First-principles data

HSE06 run on cubic In7AlSb8 [F-43m, no. 216] finished: computed energy gap including spin-orbit interaction = 0.34 eV
r2SCAN run on monoclinic Y2ZrAu6 [C2/m, no. 12] finished: computed energy gap including spin-orbit interaction = 0.00 eV
r2SCAN+rVV10 run on tetragonal La2CoSb4 [P-4m2, no. 115] finished: computed energy gap including spin-orbit interaction = 0.00 eV
r2SCAN run on rhombohedral Ba4LuIr3O12 [R-3m, no. 166] finished: computed energy gap including spin-orbit interaction = 0.00 eV
HSE06 run on La4W3N10 [I4/mmm] finished: computed energy gap including spin-orbit interaction = 0.00 eV
HSE06 run on monoclinic Ta2Se3 [C2/m, no. 12] finished: computed energy gap including spin-orbit interaction = 0.00 eV
r2SCAN run on rhombohedral PdPtAgAu [R3m, no. 160] finished: computed energy gap including spin-orbit interaction = 0.00 eV
r2SCAN run on CaAgAuGa2 [Imm2] finished: computed energy gap including spin-orbit interaction = 0.00 eV
HSE06 run on tetragonal Cs4AlSbCl12 [P4/mmm, no. 123] finished: computed energy gap including spin-orbit interaction = 1.80 eV
HSE06 run on trigonal W3Te4S2 [P3m1, no. 156] finished: computed energy gap including spin-orbit interaction = 0.00 eV
r2SCAN run on orthorhombic SrAu5Al2 [Immm, no. 71] finished: computed energy gap including spin-orbit interaction = 0.00 eV
r2SCAN run on RbPu4O12 [C2/m] finished: computed energy gap including spin-orbit interaction = 0.20 eV